Simulation summary

IST (Immm) was studied in r²SCAN, where its min. optical phonon freq. at Γ (imag. as negative) equals 49.31 cm-1.